First-principles data

- interstitial H near the SiO2/GaN(1-100) interface, z = 0.1 Å into a-SiO2 (z = 0 at interface 1), nearest bonded atoms 1 N at q = +1 and 1 N at q = -1: DFT (r2SCAN) (remark: one site in one model; shallow levels aren't counted; the H stays a proton, with its electrons on the stack's own atoms; its depth differs with its charge) stable charge with the Fermi level at the VBM of GaN 1 e, stable charge with the Fermi level at the CBM of GaN 0.00 e
- N vacancy with 2 H atoms added near the interface between Al2SiO5 and GaN(0001), Ga-face GaN(0001)/Al2SiO5, interface no. 1, 1.5 Å on the GaN side: hybrid DFT (HSE06) (remark: one site in one model; shallow levels aren't counted; the passivant doesn't stay bonded at the defect; the defect moves or rebonds away from this site; includes a wider rearrangement of the stack; its depth differs with its charge) stable charge with the Fermi level at the VBM of GaN 5 e, stable charge with the Fermi level at the CBM of GaN -1 e
- an O vacancy with added 2 H near the interface of Al2O3 on GaN(0001), 4.8 Å into the amorphous Al2O3 from interface 1, the Ga face, (0001), of GaN against Al2O3: DFT (r2SCAN) (remark: one site in one model; shallow levels aren't counted; the passivant doesn't stay bonded at the defect; a nearby site is lower; a lower state of another sort isn't counted) stable charge with the Fermi level at the VBM of GaN 4 e, stable charge with the Fermi level at the CBM of GaN 0.00 e
- •N≡Ga3 dangling bond with an added F, near the interface of Si3N4 on polar-face GaN, N-face GaN(000-1)/Si3N4, interface no. 2, 1.1 Å on the GaN side: hybrid DFT (HSE06) (remark: one site in one model; shallow levels aren't counted; a lower structure may be missing; the passivant doesn't stay bonded at the defect; the defect moves or rebonds away from this site) stable charge with the Fermi level at the VBM of GaN 0.00 e, stable charge with the Fermi level at the CBM of GaN -2 e